Relaxed structures from a DFT study of a neutral Ga atom on Si's site in clean Si(001)-2×1, strained by +1.5% in its plane

They can include metastable forms and reference structures, such as a clean host or a free molecule. Learned potentials proposed many of the starting structures, and made any amorphous part.

A slab (GaH32Si223, net moment 1 μB), relaxed in r2SCAN+rVV10 with the first 64 atoms held:
256
Lattice="15.6054 0 0 0 15.6054 0 0 0 30" pbc="T T F"
H 1.144 1.951 6
H 2.758 1.951 6
H 5.045 1.951 6
H 6.659 1.951 6
H 8.946 1.951 6
H 10.56 1.951 6
H 12.848 1.951 6
H 14.462 1.951 6
H 1.144 5.852 6
H 2.758 5.852 6
H 5.045 5.852 6
H 6.659 5.852 6
H 8.946 5.852 6
H 10.56 5.852 6
H 12.848 5.852 6
H 14.462 5.852 6
H 1.144 9.753 6
H 2.758 9.753 6
H 5.045 9.753 6
H 6.659 9.753 6
H 8.946 9.753 6
H 10.56 9.753 6
H 12.848 9.753 6
H 14.462 9.753 6
H 1.144 13.655 6
H 2.758 13.655 6
H 5.045 13.655 6
H 6.659 13.655 6
H 8.946 13.655 6
H 10.56 13.655 6
H 12.848 13.655 6
H 14.462 13.655 6
Si 0 1.951 6.955
Si 3.901 1.951 6.955
Si 7.803 1.951 6.955
Si 11.704 1.951 6.955
Si 0 5.852 6.955
Si 3.901 5.852 6.955
Si 7.803 5.852 6.955
Si 11.704 5.852 6.955
Si 0 9.753 6.955
Si 3.901 9.753 6.955
Si 7.803 9.753 6.955
Si 11.704 9.753 6.955
Si 0 13.655 6.955
Si 3.901 13.655 6.955
Si 7.803 13.655 6.955
Si 11.704 13.655 6.955
Si 0 0 8.3
Si 3.901 0 8.3
Si 7.803 0 8.3
Si 11.704 0 8.3
Si 0 3.901 8.3
Si 3.901 3.901 8.3
Si 7.803 3.901 8.3
Si 11.704 3.901 8.3
Si 0 7.803 8.3
Si 3.901 7.803 8.3
Si 7.803 7.803 8.3
Si 11.704 7.803 8.3
Si 0 11.704 8.3
Si 3.901 11.704 8.3
Si 7.803 11.704 8.3
Si 11.704 11.704 8.3
Si 1.951 0 9.638
Si 5.853 0 9.647
Si 9.754 0 9.639
Si 13.654 0 9.647
Si 1.95 3.901 9.639
Si 5.852 3.902 9.646
Si 9.753 3.902 9.639
Si 13.654 3.901 9.646
Si 1.951 7.803 9.638
Si 5.853 7.803 9.646
Si 9.754 7.803 9.639
Si 13.654 7.803 9.646
Si 1.951 11.704 9.639
Si 5.852 11.704 9.646
Si 9.753 11.704 9.639
Si 13.654 11.704 9.646
Si 1.951 1.95 10.978
Si 5.854 1.951 10.993
Si 9.753 1.951 10.979
Si 13.652 1.951 10.993
Si 1.951 5.852 10.979
Si 5.854 5.852 10.992
Si 9.753 5.852 10.979
Si 13.653 5.852 10.992
Si 1.951 9.753 10.979
Si 5.854 9.753 10.992
Si 9.753 9.753 10.979
Si 13.653 9.753 10.992
Si 1.951 13.655 10.978
Si 5.854 13.654 10.993
Si 9.753 13.655 10.979
Si 13.652 13.655 10.993
Si 0.007 1.949 12.327
Si 3.895 1.951 12.328
Si 7.813 1.952 12.331
Si 11.694 1.953 12.331
Si 0.006 5.853 12.327
Si 3.894 5.853 12.327
Si 7.812 5.853 12.331
Si 11.694 5.853 12.33
Si 0.007 9.752 12.327
Si 3.895 9.753 12.327
Si 7.812 9.751 12.331
Si 11.694 9.753 12.33
Si 0.007 13.655 12.327
Si 3.895 13.655 12.328
Si 7.813 13.653 12.331
Si 11.693 13.653 12.331
Si 0.006 0 13.672
Si 3.889 0 13.672
Si 7.813 0 13.674
Si 11.686 0 13.673
Si 0.012 3.9 13.668
Si 3.895 3.902 13.669
Si 7.822 3.903 13.675
Si 11.692 3.904 13.676
Si 0.006 7.802 13.672
Si 3.89 7.803 13.672
Si 7.814 7.802 13.678
Si 11.686 7.803 13.675
Si 0.012 11.704 13.668
Si 3.895 11.704 13.669
Si 7.822 11.701 13.675
Si 11.692 11.702 13.676
Si 1.947 0 15.038
Si 5.85 0 14.992
Si 9.749 0 15.048
Si 13.647 0 14.989
Si 1.954 3.902 15.032
Si 5.859 3.905 14.987
Si 13.658 3.902 14.989
Si 1.948 7.803 15.036
Si 5.85 7.803 14.994
Si 13.648 7.803 14.991
Si 1.954 11.703 15.032
Si 5.859 11.7 14.987
Si 13.658 11.703 14.989
Si 9.757 3.91 15.053
Si 9.75 7.803 15.052
Si 9.757 11.695 15.053
Si 5.854 1.956 16.32
Si 13.65 1.951 16.321
Si 5.86 5.851 16.325
Si 13.65 5.852 16.322
Si 5.861 9.754 16.326
Si 13.65 9.754 16.323
Si 5.854 13.649 16.319
Si 13.649 13.654 16.321
Si 1.948 1.954 16.388
Si 9.753 1.954 16.401
Si 1.951 5.85 16.387
Si 9.755 5.86 16.418
Si 9.755 9.745 16.418
Si 1.951 9.756 16.387
Si 1.948 13.651 16.388
Si 9.752 13.651 16.401
Si 3.939 1.956 17.692
Si 7.762 1.959 17.707
Si 11.741 1.955 17.709
Si 15.565 1.954 17.694
Si 3.94 5.85 17.692
Si 7.761 5.87 17.724
Si 11.75 5.868 17.721
Si 15.568 5.854 17.692
Si 7.762 9.735 17.725
Si 11.75 9.737 17.721
Si 3.94 9.756 17.692
Si 15.568 9.752 17.692
Si 3.938 13.649 17.691
Si 7.761 13.646 17.706
Si 11.741 13.649 17.709
Si 15.564 13.653 17.694
Si 3.968 0 19.021
Si 7.756 -0.001 19.037
Si 11.771 -0.001 19.048
Si 15.57 0 19.031
Si 3.932 3.904 19.041
Si 15.525 3.906 19.034
Si 3.966 7.803 19.027
Si 15.592 7.804 19.036
Si 3.932 11.702 19.041
Si 15.525 11.701 19.034
Si 7.732 3.912 19.055
Si 11.74 3.909 19.052
Si 7.757 7.802 19.097
Si 11.812 7.802 19.085
Si 7.732 11.694 19.055
Si 11.739 11.696 19.053
Si 1.977 0 20.252
Si 1.917 3.903 20.259
Si 9.733 3.877 20.285
Si 1.986 7.804 20.255
Si 1.916 11.704 20.259
Si 9.732 11.723 20.287
Si 9.759 15.602 20.268
Ga 9.8 7.797 20.364
Si 5.859 0 20.481
Si 13.686 0 20.491
Si 5.822 3.904 20.502
Si 13.634 3.905 20.504
Si 5.844 7.804 20.485
Si 13.722 7.804 20.493
Si 5.822 11.702 20.503
Si 13.633 11.701 20.504
Si 1.946 1.95 21.566
Si 9.762 1.93 21.566
Si 1.951 5.855 21.57
Si 1.951 9.752 21.57
Si 1.946 13.657 21.568
Si 9.762 13.67 21.57
Si 9.771 5.737 21.693
Si 9.766 9.856 21.687
Si 5.815 1.942 21.873
Si 13.671 1.948 21.878
Si 5.81 5.863 21.88
Si 13.688 5.861 21.889
Si 5.811 9.744 21.883
Si 13.686 9.746 21.89
Si 5.815 13.663 21.875
Si 13.671 13.658 21.879
Si 3.764 1.843 23.112
Si 11.599 1.855 23.068
Si 7.888 1.982 23.062
Si 0.123 2.05 23.108
Si 0.135 5.749 23.116
Si 7.851 5.826 23.121
Si 3.764 5.96 23.12
Si 3.764 9.648 23.12
Si 7.853 9.789 23.125
Si 0.134 9.856 23.116
Si 0.122 13.555 23.109
Si 7.887 13.624 23.067
Si 3.764 13.764 23.113
Si 11.6 13.752 23.073
Si 11.661 5.992 23.163
Si 11.657 9.621 23.161
Si 0.999 0 23.839
Si 8.843 0.001 23.814
Si 2.898 3.9 23.839
Si 10.881 3.938 23.829
Si 1.006 7.802 23.848
Si 8.847 7.807 23.813
Si 2.897 11.707 23.84
Si 10.875 11.675 23.838
Si 8.576 3.901 24.237
Si 8.569 11.711 24.255
Si 3.222 0.001 24.537
Si 11.061 0.003 24.507
Si 0.676 3.896 24.524
Si 3.229 7.804 24.543
Si 0.674 11.708 24.525
Si 11.052 7.806 24.577

A slab (GaH32Si223, net moment 3 μB), relaxed in r2SCAN+rVV10 with the first 64 atoms held:
256
Lattice="15.6054 0 0 0 15.6054 0 0 0 30" pbc="T T F"
H 1.144 1.951 6
H 2.758 1.951 6
H 5.045 1.951 6
H 6.659 1.951 6
H 8.946 1.951 6
H 10.56 1.951 6
H 12.848 1.951 6
H 14.462 1.951 6
H 1.144 5.852 6
H 2.758 5.852 6
H 5.045 5.852 6
H 6.659 5.852 6
H 8.946 5.852 6
H 10.56 5.852 6
H 12.848 5.852 6
H 14.462 5.852 6
H 1.144 9.753 6
H 2.758 9.753 6
H 5.045 9.753 6
H 6.659 9.753 6
H 8.946 9.753 6
H 10.56 9.753 6
H 12.848 9.753 6
H 14.462 9.753 6
H 1.144 13.655 6
H 2.758 13.655 6
H 5.045 13.655 6
H 6.659 13.655 6
H 8.946 13.655 6
H 10.56 13.655 6
H 12.848 13.655 6
H 14.462 13.655 6
Si 0 1.951 6.955
Si 3.901 1.951 6.955
Si 7.803 1.951 6.955
Si 11.704 1.951 6.955
Si 0 5.852 6.955
Si 3.901 5.852 6.955
Si 7.803 5.852 6.955
Si 11.704 5.852 6.955
Si 0 9.753 6.955
Si 3.901 9.753 6.955
Si 7.803 9.753 6.955
Si 11.704 9.753 6.955
Si 0 13.655 6.955
Si 3.901 13.655 6.955
Si 7.803 13.655 6.955
Si 11.704 13.655 6.955
Si 0 0 8.3
Si 3.901 0 8.3
Si 7.803 0 8.3
Si 11.704 0 8.3
Si 0 3.901 8.3
Si 3.901 3.901 8.3
Si 7.803 3.901 8.3
Si 11.704 3.901 8.3
Si 0 7.803 8.3
Si 3.901 7.803 8.3
Si 7.803 7.803 8.3
Si 11.704 7.803 8.3
Si 0 11.704 8.3
Si 3.901 11.704 8.3
Si 7.803 11.704 8.3
Si 11.704 11.704 8.3
Si 1.95 0 9.638
Si 5.853 0 9.646
Si 9.753 0 9.639
Si 13.654 0 9.647
Si 1.951 3.901 9.639
Si 5.853 3.901 9.646
Si 9.754 3.902 9.639
Si 13.654 3.902 9.646
Si 1.951 7.803 9.638
Si 5.852 7.803 9.646
Si 9.753 7.803 9.639
Si 13.654 7.803 9.646
Si 1.951 11.704 9.639
Si 5.853 11.704 9.646
Si 9.754 11.704 9.639
Si 13.654 11.704 9.646
Si 1.95 1.95 10.978
Si 5.854 1.951 10.993
Si 9.753 1.951 10.979
Si 13.652 1.951 10.993
Si 1.951 5.852 10.979
Si 5.854 5.852 10.992
Si 9.753 5.852 10.979
Si 13.653 5.852 10.992
Si 1.951 9.753 10.979
Si 5.854 9.753 10.992
Si 9.753 9.753 10.979
Si 13.653 9.753 10.992
Si 1.95 13.655 10.979
Si 5.854 13.655 10.993
Si 9.753 13.654 10.979
Si 13.652 13.654 10.993
Si 0.007 1.95 12.328
Si 3.894 1.95 12.327
Si 7.813 1.952 12.331
Si 11.694 1.952 12.331
Si 0.007 5.853 12.327
Si 3.895 5.853 12.327
Si 7.812 5.853 12.33
Si 11.694 5.854 12.33
Si 0.007 9.752 12.327
Si 3.895 9.753 12.327
Si 7.812 9.752 12.33
Si 11.694 9.752 12.331
Si 0.006 13.654 12.328
Si 3.894 13.656 12.327
Si 7.813 13.653 12.331
Si 11.694 13.654 12.331
Si 0.013 0 13.672
Si 3.895 0 13.671
Si 7.821 0 13.673
Si 11.693 0 13.674
Si 0.006 3.902 13.669
Si 3.89 3.901 13.668
Si 7.815 3.903 13.676
Si 11.685 3.904 13.675
Si 0.011 7.802 13.672
Si 3.895 7.803 13.672
Si 7.821 7.802 13.675
Si 11.693 7.803 13.677
Si 0.006 11.703 13.669
Si 3.889 11.705 13.668
Si 7.815 11.701 13.676
Si 11.685 11.702 13.675
Si 1.954 0 15.038
Si 5.859 0 14.989
Si 9.758 0 15.048
Si 13.657 0 14.991
Si 1.948 3.902 15.032
Si 5.849 3.903 14.989
Si 13.648 3.905 14.987
Si 1.953 7.803 15.036
Si 5.859 7.803 14.991
Si 13.657 7.803 14.994
Si 1.948 11.704 15.032
Si 5.849 11.703 14.989
Si 13.648 11.7 14.987
Si 9.75 3.911 15.053
Si 9.756 7.803 15.052
Si 9.749 11.695 15.053
Si 5.857 1.951 16.321
Si 13.653 1.955 16.318
Si 5.857 5.852 16.323
Si 13.646 5.851 16.326
Si 5.857 9.753 16.323
Si 13.646 9.754 16.326
Si 13.653 13.649 16.319
Si 5.857 13.654 16.321
Si 1.953 1.954 16.388
Si 9.754 1.954 16.401
Si 1.95 5.85 16.387
Si 9.752 5.86 16.418
Si 9.751 9.745 16.418
Si 1.95 9.756 16.387
Si 1.953 13.651 16.388
Si 9.754 13.651 16.4
Si 3.942 1.953 17.694
Si 7.765 1.955 17.709
Si 11.745 1.959 17.705
Si 15.568 1.957 17.691
Si 3.939 5.854 17.692
Si 7.757 5.869 17.721
Si 11.745 5.871 17.724
Si 15.566 5.851 17.692
Si 7.756 9.736 17.722
Si 11.744 9.734 17.725
Si 3.939 9.752 17.693
Si 15.566 9.756 17.692
Si 11.745 13.645 17.705
Si 15.568 13.649 17.691
Si 3.942 13.652 17.694
Si 7.765 13.651 17.709
Si 3.936 0 19.031
Si 7.735 0 19.049
Si 11.752 -0.001 19.035
Si 15.538 0 19.021
Si 3.982 3.906 19.034
Si 15.574 3.904 19.041
Si 3.914 7.803 19.036
Si 15.54 7.803 19.027
Si 3.982 11.701 19.035
Si 15.574 11.702 19.041
Si 7.767 3.909 19.052
Si 11.776 3.911 19.053
Si 7.694 7.803 19.088
Si 11.749 7.802 19.098
Si 7.767 11.696 19.052
Si 11.775 11.693 19.054
Si 1.924 0 20.252
Si 1.984 3.903 20.258
Si 9.775 3.876 20.282
Si 1.915 7.803 20.255
Si 1.985 11.704 20.259
Si 9.774 11.725 20.284
Si 9.75 15.603 20.265
Ga 9.706 7.8 20.369
Si 5.82 0 20.492
Si 13.648 0 20.48
Si 5.873 3.905 20.504
Si 13.685 3.904 20.502
Si 5.783 7.803 20.494
Si 13.662 7.803 20.485
Si 5.873 11.701 20.505
Si 13.684 11.702 20.503
Si 1.955 1.949 21.567
Si 9.747 1.931 21.562
Si 1.95 5.854 21.57
Si 1.95 9.752 21.57
Si 1.954 13.657 21.567
Si 9.745 13.671 21.565
Si 9.736 5.734 21.69
Si 9.736 9.863 21.689
Si 5.837 1.948 21.879
Si 13.69 1.942 21.873
Si 5.819 5.861 21.89
Si 13.695 5.863 21.881
Si 5.819 9.746 21.89
Si 13.695 9.743 21.882
Si 5.837 13.658 21.88
Si 13.69 13.664 21.874
Si 0.136 1.842 23.112
Si 7.911 1.857 23.066
Si 11.617 1.985 23.063
Si 3.779 2.052 23.108
Si 3.766 5.75 23.116
Si 11.653 5.825 23.122
Si 0.136 5.959 23.119
Si 0.136 9.647 23.12
Si 11.652 9.784 23.123
Si 3.766 9.857 23.116
Si 3.779 13.555 23.109
Si 11.616 13.625 23.064
Si 0.136 13.763 23.112
Si 7.909 13.753 23.071
Si 7.846 5.993 23.165
Si 7.847 9.619 23.163
Si 2.902 0.001 23.839
Si 10.661 0.003 23.812
Si 1.003 3.899 23.839
Si 8.634 3.94 23.822
Si 2.894 7.804 23.848
Si 10.659 7.805 23.817
Si 1.003 11.706 23.84
Si 8.629 11.672 23.832
Si 10.935 3.902 24.25
Si 10.933 11.707 24.248
Si 0.678 0 24.537
Si 8.445 0.004 24.51
Si 3.224 3.897 24.524
Si 0.672 7.803 24.543
Si 3.225 11.71 24.525
Si 8.452 7.805 24.584

A slab (GaH32Si223, net moment 1 μB), relaxed in r2SCAN+rVV10 with the first 64 atoms held:
256
Lattice="15.6054 0 0 0 15.6054 0 0 0 30" pbc="T T F"
H 1.144 1.951 6
H 2.758 1.951 6
H 5.045 1.951 6
H 6.659 1.951 6
H 8.946 1.951 6
H 10.56 1.951 6
H 12.848 1.951 6
H 14.462 1.951 6
H 1.144 5.852 6
H 2.758 5.852 6
H 5.045 5.852 6
H 6.659 5.852 6
H 8.946 5.852 6
H 10.56 5.852 6
H 12.848 5.852 6
H 14.462 5.852 6
H 1.144 9.753 6
H 2.758 9.753 6
H 5.045 9.753 6
H 6.659 9.753 6
H 8.946 9.753 6
H 10.56 9.753 6
H 12.848 9.753 6
H 14.462 9.753 6
H 1.144 13.655 6
H 2.758 13.655 6
H 5.045 13.655 6
H 6.659 13.655 6
H 8.946 13.655 6
H 10.56 13.655 6
H 12.848 13.655 6
H 14.462 13.655 6
Si 0 1.951 6.955
Si 3.901 1.951 6.955
Si 7.803 1.951 6.955
Si 11.704 1.951 6.955
Si 0 5.852 6.955
Si 3.901 5.852 6.955
Si 7.803 5.852 6.955
Si 11.704 5.852 6.955
Si 0 9.753 6.955
Si 3.901 9.753 6.955
Si 7.803 9.753 6.955
Si 11.704 9.753 6.955
Si 0 13.655 6.955
Si 3.901 13.655 6.955
Si 7.803 13.655 6.955
Si 11.704 13.655 6.955
Si 0 0 8.3
Si 3.901 0 8.3
Si 7.803 0 8.3
Si 11.704 0 8.3
Si 0 3.901 8.3
Si 3.901 3.901 8.3
Si 7.803 3.901 8.3
Si 11.704 3.901 8.3
Si 0 7.803 8.3
Si 3.901 7.803 8.3
Si 7.803 7.803 8.3
Si 11.704 7.803 8.3
Si 0 11.704 8.3
Si 3.901 11.704 8.3
Si 7.803 11.704 8.3
Si 11.704 11.704 8.3
Si 5.853 0.001 9.647
Si 9.753 0.001 9.64
Si 1.95 3.901 9.639
Si 5.852 3.902 9.647
Si 9.753 3.902 9.64
Si 13.655 3.901 9.646
Si 1.95 7.803 9.639
Si 5.852 7.802 9.647
Si 9.754 7.802 9.64
Si 13.655 7.803 9.646
Si 1.949 11.706 9.637
Si 5.852 11.704 9.647
Si 9.753 11.704 9.639
Si 13.656 11.706 9.644
Si 1.95 15.604 9.637
Si 13.656 15.603 9.644
Si 1.949 1.948 10.976
Si 13.657 1.947 10.988
Si 5.854 1.951 10.994
Si 9.752 1.951 10.98
Si 1.952 5.852 10.98
Si 5.854 5.852 10.995
Si 9.752 5.852 10.981
Si 13.654 5.852 10.993
Si 1.948 9.756 10.976
Si 5.854 9.753 10.994
Si 9.752 9.753 10.98
Si 13.656 9.757 10.988
Si 1.951 13.655 10.98
Si 5.853 13.655 10.994
Si 9.752 13.655 10.98
Si 13.653 13.655 10.993
Si 0.008 1.949 12.328
Si 3.89 1.948 12.324
Si 11.7 1.948 12.323
Si 7.811 1.956 12.335
Si 0.007 5.852 12.33
Si 3.894 5.852 12.331
Si 7.812 5.852 12.335
Si 11.696 5.852 12.33
Si 7.811 9.747 12.335
Si 0.007 9.753 12.328
Si 3.89 9.757 12.323
Si 11.7 9.757 12.322
Si 0.007 13.655 12.33
Si 3.894 13.654 12.331
Si 7.811 13.655 12.332
Si 11.694 13.654 12.331
Si 0.007 0 13.675
Si 3.887 0.001 13.672
Si 7.81 0.002 13.676
Si 11.684 0.001 13.672
Si 0.016 3.899 13.672
Si 3.893 3.895 13.667
Si 7.819 3.904 13.684
Si 11.697 3.893 13.666
Si 0.007 7.803 13.674
Si 3.887 7.811 13.666
Si 7.813 7.799 13.685
Si 11.689 7.811 13.664
Si 0.015 11.704 13.672
Si 3.895 11.703 13.674
Si 7.818 11.702 13.674
Si 11.692 11.703 13.674
Si 1.947 0 15.042
Si 5.846 0.004 14.995
Si 9.747 0.005 15.048
Si 13.645 0.001 14.99
Si 1.956 3.903 15.04
Si 5.847 3.912 14.989
Si 9.771 3.912 15.042
Si 13.659 3.903 14.987
Si 1.949 7.8 15.037
Si 5.838 7.794 14.991
Si 9.764 7.792 15.042
Si 13.645 7.801 14.988
Si 1.955 11.702 15.042
Si 5.859 11.699 14.995
Si 9.755 11.699 15.048
Si 13.658 11.703 14.989
Si 5.854 1.959 16.322
Si 13.65 1.953 16.322
Si 5.838 5.853 16.32
Si 13.664 5.852 16.326
Si 5.859 9.746 16.327
Si 13.652 9.753 16.323
Si 5.852 13.654 16.321
Si 13.652 13.655 16.321
Si 1.952 1.952 16.395
Si 9.743 1.959 16.4
Si 1.948 5.853 16.399
Si 9.774 5.852 16.395
Si 1.954 9.749 16.393
Si 9.746 9.745 16.401
Si 1.952 13.654 16.396
Si 9.748 13.654 16.399
Si 7.757 1.946 17.72
Si 3.943 1.955 17.702
Si 11.736 1.956 17.703
Si 15.564 1.952 17.697
Si 3.937 5.853 17.686
Ga 7.775 5.859 17.719
Si 11.75 5.852 17.688
Si 15.57 5.856 17.696
Si 3.944 9.748 17.701
Si 15.568 9.746 17.696
Si 7.765 9.756 17.727
Si 11.738 9.752 17.703
Si 3.942 13.652 17.704
Si 7.759 13.654 17.71
Si 11.739 13.653 17.704
Si 15.564 13.653 17.7
Si 3.98 0.001 19.04
Si 11.78 0.003 19.041
Si 15.574 0.001 19.042
Si 3.935 3.909 19.044
Si 15.528 3.905 19.035
Si 3.991 7.797 19.042
Si 11.785 7.799 19.042
Si 15.578 7.801 19.05
Si 3.931 11.698 19.044
Si 7.715 11.711 19.048
Si 15.529 11.696 19.033
Si 7.755 15.601 19.045
Si 7.705 3.874 19.066
Si 11.729 3.906 19.051
Si 7.767 7.83 19.082
Si 11.735 11.704 19.052
Si 1.982 0 20.264
Si 9.774 0.01 20.259
Si 1.919 3.903 20.26
Si 9.706 3.904 20.272
Si 1.992 7.804 20.264
Si 9.793 7.835 20.275
Si 1.917 11.7 20.263
Si 9.716 11.708 20.274
Si 5.869 0 20.515
Si 13.681 0 20.498
Si 5.818 3.892 20.516
Si 13.63 3.91 20.494
Si 5.879 7.821 20.522
Si 13.683 7.801 20.505
Si 5.814 11.695 20.512
Si 13.634 11.688 20.497
Si 9.746 1.944 21.592
Si 1.95 1.953 21.575
Si 1.95 5.852 21.577
Si 9.753 5.867 21.574
Si 1.952 9.753 21.582
Si 9.773 9.775 21.611
Si 1.946 13.652 21.572
Si 9.734 13.679 21.576
Si 5.809 1.952 21.907
Si 13.691 1.958 21.877
Si 5.839 5.855 21.896
Si 13.662 5.851 21.898
Si 13.668 9.747 21.903
Si 5.826 9.753 21.92
Si 5.818 13.646 21.897
Si 13.689 13.643 21.871
Si 3.759 1.84 23.136
Si 11.635 1.922 23.093
Si 0.131 2.058 23.12
Si 7.881 2.071 23.111
Si 0.122 5.749 23.117
Si 7.912 5.769 23.109
Si 3.775 5.95 23.123
Si 11.592 5.96 23.114
Si 3.767 9.653 23.143
Si 7.908 9.84 23.122
Si 0.125 9.854 23.122
Si 0.126 13.543 23.117
Si 7.883 13.531 23.109
Si 11.62 13.65 23.062
Si 3.758 13.746 23.126
Si 11.621 9.626 23.157
Si 0.987 15.601 23.847
Si 2.89 3.9 23.854
Si 10.694 3.933 23.851
Si 0.996 7.799 23.853
Si 8.804 7.803 23.857
Si 10.705 11.637 23.863
Si 2.876 11.697 23.866
Si 8.624 15.602 23.874
Si 10.915 15.585 24.196
Si 0.663 3.905 24.541
Si 8.465 3.915 24.51
Si 3.218 7.794 24.542
Si 0.648 11.701 24.548
Si 8.463 11.691 24.525
Si 3.206 15.594 24.543
Si 11.039 7.783 24.556
